| crystal | functional | result |
|---|---|---|
| P_Ge at the a-Ti0.50(Si,Ge)0.50/Si0.5Ge0.5 contact (plane 5, site 3, 3 Ge + 1 Si neighbours, sample 9) | r²SCAN (our DFT code, on VASP's structure) | segregation energy relative to the bulk -0.172 eV; change in electron barrier height (ΔΦB,n) -0.776 eV |
| (10-15) GB in Ru with interstitial O at site 1 and with C and S substituting for Ru at the expanded and compressed sites, respectively | PET-MAD (a learned potential) | segregation energy per point defect -1.04 eV; grain-boundary energy γGB 0.178 J/m2; GB excess volume 1.01 Å |
| a (10-11) grain boundary in Ru with S in hole 1 and S for its tight atom | r²SCAN (CP2K, on a learned potential's structure) | area-specific resistance (ASR) 1.299 fΩ m² |
| O/Ir(111) at +1% strain | PET-MAD (a learned potential) | energy of adsorption of oxygen at 1/4 ML surface coverage -2.79 eV; adsorption energy of oxygen on increasing the coverage from 1/4 to 1/2 ML -2.44 eV; differential O adsorption energy from 1/2 to 1 ML -1.27 eV; O–surface stretching frequency at 1/4 ML 462 cm^-1 |
| Be diffusion along Si⁴⁺–O–Si⁴⁺ in a-SiO2 (model B, crossing 27, ∠Si–O–Si = 137°) | PET-MAD (a learned potential) | site energy difference (final site minus initial site) -0.177 eV; diffusion barrier 0.724 eV |
| Ge hopping along C(for Si²⁺)-O-Si²⁺ at a Si(001)/SiO2 interface, model A (across 7: Si-O-Si 138°) at -6.0% strain | HSE06 (VASP, on relaxed structures, mesh: 4) | defect formation energy relative to the atom in c-Si 1.49 eV; site energy difference (final site minus initial site) 1.56 eV |
| germanium jump along Si⁰→Si³⁺→O in Si(110)/SiO2 interface model D (entry 6: Si-Si distance 2.37 Å, Si-O-Si angle 125°) | r²SCAN (VASP, relaxed, test path: True) | site energy difference (final site minus initial site) 0.495 eV; diffusion barrier 0.992 eV |
| Σ5(210) grain boundary in Ir with O in hole 2 and F for its roomy atom and B for its tight atom, in a 2-fold cell | PET-MAD (a learned potential) | segregation energy per point defect -0.84 eV; grain-boundary energy γGB 0.163 J/m2; GB excess volume 1.35 Å |
| W Σ3(112) GB with interstitial C (site 1) and substitutional Cl (large-volume site) in a 2× supercell | PET-MAD (a learned potential) | segregation energy per point defect -1.53 eV; GB excess volume 1.02 Å |
| Σ3(111) GB in Mo with S segregated to the small-volume substitutional site | LDA (CP2K, unrelaxed, minimal basis) | area-specific resistance (ASR) 0.828 fΩ m² |
| O/Ru(0001) at +2% strain | BEEF-vdW (VASP, free layers: 2, k points: 12, layers: 4) | energy of adsorption of oxygen at 1/4 ML surface coverage -2.82 eV; adsorption energy of oxygen on increasing the coverage from 1/4 to 1/2 ML -2.18 eV; work function shift at 1/4 ML coverage 0.29 eV; O–surface stretching frequency at 1/4 ML 444 cm^-1 |
| Sn for Si in plane 4 (site 1, with 4 Si as neighbours) at a contact of amorphous Mo0.33Si0.67 on Si, sample 2 | HSE06+SOC | segregation energy relative to the bulk 0.00512 eV; change in electron barrier height (ΔΦB,n) -0.165 eV |